Calculations on Pb on C's site in 4H-SiC in P63mc (4H polytype, hexagonal (h) C site, neutral, averaged over directions) with HSE06 (partly with r²SCAN force constants) + T-matrix and Boltzmann transport (remark: the same calculation in r2SCAN missed its lab check; from a small supercell, whose images affect the defect strongly) yield a critical defect density n_c for a 10% loss of lattice thermal conductivity (LTC) at 300 K of 1.4e+18 per cm³ and a critical defect density n_c for a 50% loss of lattice thermal conductivity (LTC) at 300 K of 2.5e+19 per cm³.